r2SCAN+D3(BJ) predicts that MgS2O6 in R3 has a crystal density of 2.490 g/cm3, an avg. NN distance r_NN of 1.532 angstrom, a cell length a of 5.081 angstrom and an average distance from the Mg site to its 6 nearest neighbors of 2.122 angstrom.